Computed values

one-shot HSE06 on r2SCAN+rVV10 orbitals and geometries gives a Pca2_1 Hf0.5Zr0.5O2 (011) slab in vacuum (8 cation layers) (polar axis: c, ordering: alternate Hf/Zr planes, positive-face adsorbate: Cl⁻, negative-face adsorbate: H⁺, coverage: 1 of each per 37 Å² cell) (remark: not checked against measurements; the bare film is only metastable; sensitive to the arrangement of H) a Δ(E_vac − E_VBM) relative to the bare film (bulk VBM, mean of the two faces) of 1.22 eV. r2SCAN+rVV10 on r2SCAN geometries predicts that an additional silver atom in an amorphous SiBCN matrix containing 8% hydrogen (net charge -1, Fermi energy at midgap, cell average over ground-state sites) (remark: not checked against measurements; the glass is a bond-switching model; the guest binds to a flaw of the glass in some cells) has a solution energy referenced to bulk Ag of 0.65 eV and an insertion energy relative to an isolated Ag atom of -2.52 eV. r2SCAN ΔSCF on r2SCAN+rVV10 geometries predicts that a Cl atom (bonded to Ta; one of 5 alike) of intact adsorbed TaCl5 on dehydrated a-SiO2 surface carrying free OH groups (1.4 per nm²) alongside strained, exposed Si atoms (0.69 nm⁻² coverage) (remark: not checked against measurements; one small patch, and a learned potential made the glass; the surface is metastable, as it has a lower form; at best metastable, as a reacted form is lower; a bond of the surface opens) has an EB(Cl 2p3/2) minus mean EB of the 5 Cl bonded to Ta in gaseous TaCl5 of -2.82 eV, an initial-state contribution to the Cl 2p3/2 XPS shift relative to Cl bonded to Ta in the isolated TaCl5 molecule, averaged over 5 such atoms of -2.09 eV and a final-state relaxation contribution to the Cl 2p3/2 core-level binding-energy shift vs. gaseous TaCl5 (Cl bonded to Ta, mean over 5 such atoms) of -0.73 eV. r2SCAN + harmonic transition-state theory predicts that migration of the boron interstitial in Si3 Ti5 (space group P6_3/mcm) (along [001], the fastest diffusion direction) (remark: not checked against measurements) has a base-10 logarithm of the diffusivity D (m²/s) at 100 °C of -44.0, a base-10 logarithm of the diffusivity D (m²/s) at 400 °C of -26.9, a base-10 logarithm of the diffusivity D (m²/s) at 800 °C of -18.9, an effective activation energy of diffusivity, −kB d(ln D)/d(1/T), at 400 °C of 2.85 eV and a log₁₀ of the diffusivity prefactor in m²/s at 400 °C of -5.5. HSE06-D3(BJ)//r2SCAN+rVV10 with a ωB97M-V cluster correction predicts that the etch step (*Ge)2(*GeH)Ge• + CH3Cl(g) → (*Ge)2(*GeH)GeCl + CH3(g) (the dangling bond taking Cl from CH3Cl) on germanium (100) surface in the 2×1 reconstruction with one hydrogen atom at each end of every dimer (in-plane cell area of 1.28 nm²) (remark: r2SCAN+rVV10 missed its lab check on barriers; semilocal DFT tends to lower or remove radicals' barriers) has an activation energy from the adsorbed state of 0.86 eV, an ETS (relative to separated reactants) of 0.58 eV, a transition-state energy relative to the adsorbed products of 0.64 eV and an overall activation energy (maximum energy rise from any state to any later state, desorption included) of 0.86 eV. DD-r2SCAN predicts that an oxygen vacancy defect in rutile SnO2 (space group P4_2/mnm) (total magnetization (μB): 0 for q = +2, 1 for q = +1) has a mass-weighted displacement ΔQ between charge states +2 and +1 of 3.12 amu^½ Å and a maximum atomic displacement between charge states +2 and +1 of 0.15 angstrom. optB88-vdW//rev-vdW-DF2 gives MoO2Br* on Mo3Si(110) (Si-terminated) with 11.8 O per nm² pre-adsorbed (A = 1.35 nm²) (remark: the same calculation in rev-vdW-DF2 missed its lab check on clean surfaces; the surface itself rearranges; the layer rearranges into a higher form than its reference, and a lower one may exist; the layer has a lower arrangement that the search missed) an adsorption energy ΔE_ads (exothermic negative) of -3.88 eV. HSE06 gives gadolinium incorporated on the cadmium sublattice in zinc-blende CdTe (chemical potentials referenced to the elemental phases) (remark: the guest's 4f shell is frozen; not checked against measurements) an E_form (EF at midgap) of -1.75 eV, a preferred defect charge q with the electron chemical potential at mid-gap of 1 e and a formation energy at the VBM for charge state +1 of -2.54 eV. HSE06 ΔSCF predicts that an O atom (bonded to 3 Al at 1.75 to 1.82 Å; 3.4 Å from the defect's centre; 2.1 Å into the amorphous Al2O3 from the interface) at interstitial H (charge +1; 0.3 Å into the amorphous Al2O3 from the interface) in a stack of Al2O3 on arsenic-terminated (001) In0.5Ga0.5As (remark: atoms' shifts narrowly missed their lab check; one small model of the interface; the alloy is an ordered stand-in; includes a wider rearrangement of the stack) has a ΔEB(O 1s) referenced to the average line position inside the a-Al2O3 layer without the defect of 0.34 eV. r²SCAN predicts that an interstitial oxygen atom adjacent to a zirconium vacancy defect in Si1 Zr2 (space group I4/mcm) (remark: not checked against measurements) has a formation energy relative to the most stable O site in the extreme Zr-rich limit, where a native defect has zero formation energy of 4.47 eV, a formation energy relative to the most stable O site in the extreme Si-rich limit, where a native defect has zero formation energy of 2.48 eV and a formation energy relative to the most stable O site, at the midpoint of the chemical potential range of 3.48 eV. rev-vdW-DF2 gives the dissociation of adsorbed SiCl4 into adsorbed SiCl3 and Cl on CH2CHCH2-precovered Co/Si-terminated CoSi(100) (3.4 CH2CHCH2/nm²) (A = 1.17 nm²) (remark: this method missed its lab check on clean surfaces' barriers; the layer rearranges into a higher form than its reference, and a lower one may exist) a reaction barrier measured from the adsorbed reactant of 0.94 eV and an apparent activation energy relative to the gas-phase reactant of 0.57 eV. HISS gives W on Si's site near the interface of Si4O5N2 on Si(001) (1.4 Å into the amorphous Si4O5N2 from interface 2, at a site bonded to 1 N + 3 O) (remark: one site in one model; includes a wider rearrangement of the stack; the same calculation in HSE06 missed its lab check) an effective Hubbard correlation energy U of the defect at charge +1 of 1.55 eV. PBEsol on HSE06 geometries gives ruthenium incorporated on the aluminum sublattice in wurtzite AlN (space group P6_3mc) (charge 0, spin 1/2, about C1 symmetry, nucleus: N with 3 Al at 1.84 to 1.88 Å and 1 Ru at 2.02 Å, 2.02 Å from the atom with the most spin, the lower in isotropic coupling's size of 2 such) a ¹⁴N Fermi contact hyperfine constant of 4.55 MHz, an axial part b of the ¹⁴N hyperfine interaction (A∥ = a_iso + 2b) of 4.18 MHz, an e²Qq/h (¹⁴N) of 1.76 MHz and a N↑ − N↓ in the atom's Voronoi cell of 0.077 electrons. r²SCAN predicts that a Ga atom (bonded to 4 O; 3.31 Å from the defect) at an O vacancy holding one H (charge -1; as H on metal; the missing O was bonded to 2 Ga and 2 Zn; nearest metals Ga at 1.8 Å, Zn at 2.2 Å, Ga at 2.4 Å, Zn at 3.3 Å and Ga at 3.6 Å) in amorphous In-Ga-Zn oxide (In:Ga:Zn = 1:3:2) (remark: such values missed their lab check; a learned potential made the glass; metals trap two of the electrons, and in HSE06 such forms are almost never as stable as charge +1) has a C_Q (e²qQ/h) of ⁷¹Ga of -19.7 MHz and an electric-field-gradient (EFG) asymmetry η of 0.87. r²SCAN predicts that the Σ9 (552)/(-1-12)[1-10] asymmetric tilt grain boundary in bcc Ta (remark: this method missed its lab check; may depend on the cell's size) has a GB energy of 1.338 J m-2 and an excess volume per area, ΔV/A of 0.23 angstrom. r2SCAN on HSE06 geometries predicts that hafnium incorporated on the indium sublattice adjacent to an interstitial fluorine atom in c-In2O3 (charge +1, spin 1/2, on the In site with 6 O at a mean 2.19 Å, about C1 symmetry, nucleus: O with 1 Hf at 2.15 Å and 3 In at 2.19 to 2.22 Å, 2.58 Å from the atom with the most spin) (remark: a lower, rearranged state exists; in a test radical the isotropic part was over 25% off the all-electron value) has a ¹⁷O A_iso of -7.66 MHz and an anisotropic ¹⁷O hyperfine coupling constant b (A∥ = a + 2b) of -8.76 MHz. HSE06 on r2SCAN geometries gives an O atom (bonded to 3 Ga at 1.83 to 2.08 Å) in amorphous Ga-Zn oxide (Ga:Zn = 5:1) (defect-free, quenched sample 7) (remark: such values missed their lab check; a learned potential made the glass) a nuclear quadrupole coupling constant C_Q of ¹⁷O of 5.84 MHz. r²SCAN gives an O atom (bonded to 1 In and 3 Zn at 1.95 to 2.22 Å) in amorphous mixed oxide of indium, gallium and zinc in the atomic proportions 2:1:2 (sample 5, generated by quenching, no defect introduced) (remark: such values missed their lab check; a learned potential made the glass) a nuclear quadrupole coupling constant C_Q of ¹⁷O of -1.38 MHz and an electric-field-gradient (EFG) asymmetry η of 0.59. r²SCAN predicts that zinc blende Al0.75Sc0.25N with Be on 8.33% of the cation sites and O on 8.33% of the anion sites (stress-free, one quasi-random Al32Sc12Be4N44O4 cell) (remark: not checked against measurements) has a unit-cell parameter a of 4.468 angstrom. RPBE//r2SCAN+rVV10 predicts that the reaction (O)2Zr(NMe2)2* + H2O → (O)2Zr(NMe2)(OH)* + HNMe2 (co-reactant's ligand exchange; following O-H* + Zr(NMe2)4 → O-Zr(NMe2)3* + HNMe2 and then O-H* + O-Zr(NMe2)3* → (O)2Zr(NMe2)2* + HNMe2; the grafted Zr is bonded to four O of the surface) on hydroxylated m-ZrO2(-111) with 4.5 bridging OH groups per nm² (surface supercell of 1.33 nm²) (remark: r2SCAN+rVV10 missed its lab check on barriers; a higher saddle may lie on the way; the path ends above the lowest product, and the step's own rise may be far lower; the saddle covers only a later part of the step) has an overall activation energy, largest rise from any state to a later one, with desorption included of 0.65 eV. r2SCAN+rVV10 gives the reaction Al* + 3 F* + 2 CF3COOH(g) → Al vacancy + AlF(CF3COO)2(g) + 2 HF(g) at a top Al atom (originally bonded to 6 F) on sixfold-coordinated site on the α-AlF3 (01-12) surface (cell area 1.92 nm²) (remark: this method missed its lab check on which materials etch) a ΔE_overall per atom removed of 5.67 eV. ωB97X-D3(BJ) predicts that the reactant complex of the gas-phase protolysis Ti(CH3O)2Br2 + CH3OH → Ti(CH3O)3Br + HBr (singlet) has a ΔS with respect to the free reactants at 298 K and 1 bar of -174.5 J/(mol K) and an overall charge on the first reactant's atoms by Hirshfeld (stockholder) partitioning of -0.20 e. HSE06 (partly with r2SCAN force constants) + T-matrix and Boltzmann transport gives scandium incorporated on the gallium sublattice in Ga1 In1 O4 Zn1 (space group R3m) (ordered host, 1×10²⁰ defects per cm³ in charge state 0) (remark: the same calculation in r2SCAN missed its lab check; the real, disordered material conducts heat much less well) a ⟨τph-def⁻¹⟩ at 0.5 THz of 0.0018 ns⁻¹. PBEsol gives an interstitial nitrogen atom adjacent to a zirconium vacancy defect in Si1 Zr1 (space group Cmcm) (remark: not checked against measurements) a formation energy relative to the most stable N site in the extreme Zr-rich limit, where a native defect has zero formation energy of 6.60 eV, a formation energy relative to the most stable N site in the extreme Si-rich limit, where a native defect has zero formation energy of 0.47 eV and a formation energy relative to the most stable N site, at the midpoint of the chemical potential range of 2.71 eV.